{"compound": "SrSc₂TiO₆", "space_group": "P4/mmm", "method": "MACE-MPA-0 (machine-learned potential)", "volume per atom [Å3/atom]": 13}
{"compound": "NbCoCu4", "space_group": "F-43m", "system": "-3% biaxial strain in the (001) plane", "method": "BEEF-vdW", "E_strain [meV per atom]": 22.98, "average in-plane stress (tensile positive) [GPa]": -9.861}
{"compound": "HfZrGe₂O₈", "space_group": "C2/m", "method": "revTPSS", "electron band mass [mₑ]": 0.35}
{"compound": "Hg4SeSTe2", "space_group": "I-4", "method": "SevenNet-l3i5 (machine-learned potential)", "volume per atom [Å3/atom]": 33}
{"compound": "Nb₂Pt₂S₆TeSe", "space_group": "Cm", "method": "PBEsol+DMFT", "largest long-lived d-shell local moment in the paramagnetic state [μ_B]": 0.157, "maximum equal-time d-shell moment [μ_B]": 1.683, "quasiparticle mass enhancement 1/Z": 1.074}
{"compound": "Ca₂SnSe₄", "space_group": "Cmmm", "method": "DFT-LDA", "energy at which optical absorption first reaches 10 per micrometre [eV]": 1.916, "reflectance R at λ = 589 nm [%]": 24.76, "n(589 nm)": 2.881, "imaginary part of the refractive index at 589 nm": 0.505, "n(193 nm)": 1.471, "imaginary part of the refractive index at 193 nm": 2.299}
{"compound": "tribromofluoromethane", "space_group": "Pnma", "system": "at 6 GPa", "method": "rVV10", "softest optical mode frequency at q = 0 (negative if unstable) [cm-1]": 41.50}
{"compound": "Ga7As6Sb", "space_group": "R3m", "system": "+1% biaxial strain in the (0001) plane", "method": "BEEF-vdW", "calculated band-gap energy [eV]": 0.0}
{"compound": "zinc telluride", "space_group": "P6₄22", "system": "-2.4% biaxial strain in the (11-20) plane", "experimental value": "unstrained ZnTe (F-43m): electron mass 0.124 m_e", "method": "r2SCAN meta-GGA", "electron band mass [mₑ]": 0.09}
{"compound": "Co4InNi", "space_group": "P-6m2", "method": "DFT-LDA", "E_form [eV/atom]": 0.3}
{"compound": "Ti4NbCo5", "space_group": "P4/mmm", "system": "at 16 GPa", "method": "rMS-RPBEl", "spin polarization ratio near the Fermi energy [%]": 30.04}
{"compound": "CeRuAsO", "space_group": "P4/nmm", "method": "r2SCAN meta-GGA", "E_form [eV/atom]": -2.1}
{"compound": "La₄Al₂O", "space_group": "I4/mmm", "system": "on the lattice of La4In2O", "method": "MACE-MPA-0 (machine-learned potential)", "G_VRH [GPa]": 22.43, "Hill-averaged Young's modulus [GPa]": 57.22, "elastic stiffness constant C11 [GPa]": 86.51, "elastic stiffness constant C12 [GPa]": 31.38, "elastic stiffness constant C13 [GPa]": 24.08, "elastic stiffness constant C33 [GPa]": 59.17}
{"compound": "Hf₂Zr₂S₇Se", "space_group": "P3m1", "method": "r2SCAN+D3(BJ)", "volume per atom [Å3/atom]": 23}
{"compound": "NbMoWPt₂Si₆", "space_group": "P1", "system": "P1 order with 100% unlike pairs", "method": "DFT (PBEsol)", "remark": "doubtful: the average over energy may be far from the value at the Fermi level itself, and can even change the other way", "electronic DOS in a window of about ±0.4 eV centered on the Fermi energy [states/eV per atom]": 0.473}
{"compound": "Ca₃Ga₂O₆", "space_group": "R3̄c", "method": "r2SCAN meta-GGA", "electron band mass [mₑ]": 0.51}